DFT results

## elementary step CHCHO* + * → C2H2* + O* on Rh(111)
optB88-vdW//rev-vdW-DF2 results
remark: not checked against measurements
ΔE_rxn (species adsorbed separately): -0.23 eV

## the reaction MoO(NH)(OH)* → MoO2(NH)* + H* on Mo/N-terminated β-Mo2N(001)
r2SCAN+rVV10//rev-vdW-DF2 results
remark: this method puts whole depositions too far uphill
ΔE_rxn (species adsorbed separately): -0.58 eV

## CCO* dissociation into CO* and C* on Mo(321)
rev-vdW-DF2 results
remark: not checked against measurements
ΔE_rxn (species adsorbed separately): 0.04 eV

## elementary step AlH2Cl* + * → AlH2* + Cl* on Ru(0001)
r2SCAN+rVV10//rev-vdW-DF2 results
remark: this method puts whole depositions too far uphill
ΔE_rxn (species adsorbed separately): 0.36 eV

## hydrogen loss from adsorbed (CH3)3CNH2 ((CH3)3CNH2* → (CH3)3CNH* + H*) on the Mo/Si-terminated (110) slab of tetragonal MoSi2
r2SCAN+rVV10//rev-vdW-DF2 results
remark: not checked against measurements
ΔE_rxn (species adsorbed separately): 0.18 eV

## amorphous SiO2 with 4.1 OH/nm², reaction O-H* + O-SiH3* → (O)2SiH2* + H2 (later ligand exchange; following O-H* + SiH3(NiPr2) → O-SiH3* + HNiPr2; the grafted Si is bonded to one O of the surface), slab model with a 1.45 nm² lateral cell
r2SCAN+rVV10 results
remark: not checked against measurements; one patch of a glass that a learned potential made
energy change of reaction, final state = separated products: -0.72 eV
energy change of reaction up to the adsorbed products: -0.78 eV
desorption energy of the volatile product: 0.06 eV

## WO((CH3)3CN)* → W((CH3)3CN)* + O* on W(110)
RPBE//rev-vdW-DF2 results
remark: this method puts whole depositions too far uphill; a bond is so stretched that an adsorbate may be little more than its pieces; a ligand is bound by another atom than usual
ΔE_rxn (species adsorbed separately): 0.06 eV

## surface reaction Al(CH3CH(CH2)CH3)2Cl(ads) → Al(CH3CH(CH2)CH3)Cl(ads) + CH3CH(CH2)CH3(ads) on IrAl(110) with mixed Al/Ir termination
rev-vdW-DF2 results
remark: this method puts whole depositions too far uphill; an adsorbate has partly split
ΔE_rxn (species adsorbed separately): -0.32 eV

## CHCHCH* dissociation to CHCHC* + H* on Ni-terminated δ-Ni2Si(100) (cell axes ordered b < a < c)
RPBE//rev-vdW-DF2 results
remark: not checked against measurements
ΔE_rxn (species adsorbed separately): 0.30 eV

## the reaction CHNH2* → NH2* + CH* on Si-terminated ZrSi2(021) (axes c < a < b)
rev-vdW-DF2 results
remark: not checked against measurements
ΔE_rxn (species adsorbed separately): -1.45 eV

## Ir(C2H4)Cl2* → IrCl2* + C2H4* on Ir(111)
rev-vdW-DF2 results
remark: this method puts whole depositions too far uphill; a bond is so stretched that an adsorbate may be little more than its pieces
ΔE_rxn (species adsorbed separately): -0.19 eV

## surface reaction AlH3Br* + ScBr2* ⟶ AlH2Br* + ScHBr2* on the Al/Sc-terminated Al3Sc(111) slab
RPBE//rev-vdW-DF2 results
remark: this method puts whole depositions too far uphill
ΔE_rxn (species adsorbed separately): -0.26 eV

## Si0.5Ge0.5(100)-(2×1) slab with every dimer atom bonded to a single H, etch step (*Si)2(*SiH)GeH + F2(g) → (*Si)(*SiH)GeHF + *SiF (F2 breaking the Ge-Si back bond), initial first coordination shell of one Ge: H at 1.54 Å and Si at 2.40, 2.41, 2.44 Å, in-plane cell area 1.22 nm²
r2SCAN+rVV10 results
remark: not checked against measurements; one random arrangement of the alloy
reaction energy with the separated reactants as the zero of energy: -6.15 eV

## TiCl4* + AlCl3* -> AlCl4* + TiCl3* on Al-terminated Al3Ti (110)
rev-vdW-DF2 results
remark: this method puts whole depositions too far uphill
ΔE_rxn (species adsorbed separately): 0.73 eV

## the reaction CH3C(CH)NH2* → CH3C(CH)NH* + H* on Al/Ni-terminated NiAl(110)
rev-vdW-DF2 results
remark: not checked against measurements
ΔE_rxn (species adsorbed separately): -0.33 eV

## OH/NH-covered β-Si3N4(0001), with 6.0 OH nm⁻² and 6.0 NH nm⁻², reaction O-H* + Ru(dmbd)(CO)3 → O-Ru(CO)3(dmbd·H)* (Ru(dmbd)(CO)3 = tricarbonyl(2,3-dimethylbutadiene)ruthenium), 1.50 nm² of surface per supercell
rev-vdW-DF2//r2SCAN+rVV10 results
remark: not checked against measurements; the slab has a lower form
reaction energy with the products still adsorbed, referenced to the separated reactants: -0.29 eV